{"compound": "RbNiO6I", "space_group": "P312, trigonal", "system": "1.5 GPa", "method": "PBEsol+U", "remark": "doubtful", "harmonic mean of the directional hole effective masses [m_0]": 4.479}
{"compound": "Ga4B3As7", "space_group": "R3, rhombohedral", "method": "hybrid DFT (HSE06)", "computed lowest direct band-gap energy E_dir [eV]": 2.594}
{"compound": "In5N2As2Sb", "space_group": "R3m, rhombohedral", "system": "+1% uniaxial strain parallel to [0001]", "method": "DFT (r2SCAN)", "mean lateral strain ε_lat [%]": -0.257}
{"compound": "CsIrF6", "space_group": "R-3m, rhombohedral", "system": "uniaxial strain ∥ [0001]: +1.5%, transverse dimensions constant", "method": "vdW-DF-C09", "remark": "doubtful: the average over energy may be far from the value at the Fermi level itself, and can even change the other way", "D(E) averaged from about 0.2 eV below to about 0.2 eV above EF [states/eV per atom]": 0.968}